Task: estimate the DFT (LDA) result for ordered Sn0.5Ge0.5 (space group #225).
Answer: calculated density 7.056 g/cc, average nearest-neighbor distance 2.824 Å, a-axis length 5.647 Å and mean distance between the tin site and the 6 closest atoms 2.824 Å

Q: What does DFT-PBE give for Sc2LaAlO6 (space group #146) (at a pressure of 9 GPa)?
A: The cell volume per atom is 12 A^3/atom.

Q: What does PBE0@PBE give for GeSi2O6 (space group C2) (+1.5% biaxial strain in the (001) plane)?
A: The calculated minimum direct band gap is 7.420 eV.

Q: What does rSCAN give for Pt3NiSi4 (space group #6) (remark: doubtful: it includes the strain energy of another functional's geometry)?
A: The formation energy is -0.6 eV/atom.